DFT results

BaN6 in Fddd was studied in DFT (PBEsol), where its ε(0) equals 7. As measured, BaN6 (P21/m) has a static permittivity of 7.7.

Ca2SF2 in I4/mmm was studied in DFT (PBEsol), where its ε(0) equals 17.

Within r2SCAN+D3(BJ)-ATM, MgGeP2O8 in C2/m is found to have an ε(0) of 8.

RbHS in Cmcm (P = 1.5 GPa) was studied in DFT (PBEsol), where its ε(0) equals 6.

Within DFT (PBEsol), CsRbZnSe in F-43m is found to have an ε(0) of 21.

NaAuF2 in R-3m was studied in DFT (r2SCAN), where its ε(0) equals 5.

K2AlTlI6 in R3 was studied in DFT (PBEsol), where its ε(0) equals 11.

Cs2HfF6 in P-3m1 (using the Fr2HfF6 cell parameters) was studied in DFT (r2SCAN), where its ε(0) equals 9.

Bi2GeO5 in Cmc21 (+0.75% isotropic strain within the (100) plane) was studied in DFT (r2SCAN), where its ε(0) equals 32.

Ge3Se4O2 in P1 (-1.2% biaxial strain in the (010) plane) was studied in DFT (r2SCAN), where its ε(0) equals 11.

LuAl2N3 in Imm2 was studied in DFT (PBEsol), where its ε(0) equals 10.

LiLuC2O6 in R-3 (under uniaxial strain of +2.4% in the [0001] direction, other dimensions fixed) was studied in r2SCAN+D4, where its ε(0) equals 11.

Within DFT (PBEsol), Ruddlesden–Popper Sr3Ti2O7 in I4/mmm (-1.6% biaxial strain in the (001) plane) is found to have an ε(0) of 64. Experiment gives unstrained Sr3Ti2O7 (I4/mmm) a static permittivity of 58 (ceramic, microwave frequency).

Zn4AsPN6 in Cm (+2% isotropic strain within the (010) plane) was studied in DFT (PBEsol), where its ε(0) equals 12.

LaSe2 in Immm (+0.75% isotropic strain within the (010) plane) was studied in DFT (r2SCAN), where its ε(0) equals 15.

Within DFT (PBEsol), Si2CN4 in Aea2 (+0.75% shear strain between [001] and [100]) is found to have an ε(0) of 7.

ordered KSe0.25S0.75 in P3m1 was studied in r2SCAN+D3(BJ), where its ε(0) equals 6.

Within DFT-LDA, Mg2SO in Cmmm is found to have an ε(0) of 7.

Within DFT (r2SCAN), YS2 in C2/m is found to have an ε(0) of 11.

Na2YBiO4 in P2/m (P = 7.5 GPa) was studied in r2SCAN+D3(BJ)-ATM, where its ε(0) equals 31.

GaTaO4 in F-43m was studied in DFT (PBEsol), where its ε(0) equals 4.

Within DFT (r2SCAN), Nb3N5 in Cmcm is found to have an ε(0) of 63.

FrLiMgTeSe in C2221 was studied in DFT (r2SCAN), where its ε(0) equals 8.

ordered Mg0.2Zn0.8Te0.4Se0.6 in Cm was studied in DFT (r2SCAN), where its ε(0) equals 9.